## (1 1 0)-oriented KLiO surface in Cmce, 12.8 Å thick
DFT-PBEsol results
electron affinity: 1.05 eV

## W2Mo3Se10, S substituting for Se (site 2 of 5) in a sheet, 1 in 20
TASK results
remark: doubtful
electron affinity: 3.63 eV

## PtTe in P42/mmc, (101) surface, 13.6 Å film
HISS+SOC results
electron affinity: 4.59 eV

## (0001)-oriented LaLuO₃ surface in R-3, 10.2 Å thick
r2SCAN+D3(BJ) results
electron affinity: 0.55 eV

## (0 0 1)-oriented SC16 GaAs surface, 3.5 Å thick
hybrid DFT (HSE06) results
electron affinity: 3.53 eV
experiment: GaAs (cubic, F-43m): electron affinity = 4.07 eV

## (1 0 0)-oriented MgAg₂TiSe₄ surface in I-4, 11.8 Å thick
DFT (r2SCAN) results
electron affinity: 4.51 eV

## (1 0 0)-oriented Cs₂TiClBr₅ surface in I4mm, 7.5 Å thick
hybrid DFT (HSE06) results
electron affinity: 4.14 eV

## CoTeMoO6 in P21212, sheet, 2 layers
hybrid DFT (HSE06) results
remark: not the ground state
electron affinity: 4.60 eV

## (0 0 1)-oriented SnGe₂ surface in I4₁/amd, 18.0 Å thick hydrogen-passivated film
HISS results
remark: doubtful: this k-mesh is coarse for a metal
electron affinity: 4.02 eV

## (0 0 1)-oriented BaScAuTe₃ surface in P2₁/m, 9.6 Å thick
DFT-PBEsol results
electron affinity: 4.21 eV

## (0 0 1)-oriented CdGa₂GeO₆ surface in C2/c, 5.2 Å thick
DFT (r2SCAN) results
electron affinity: 4.85 eV

## cotunnite HfO2 in Pnma, (010) surface, 9.9 Å film
HLE16 results
electron affinity: 5.15 eV
experiment: HfO2 (phase not stated): electron affinity = 2.7 eV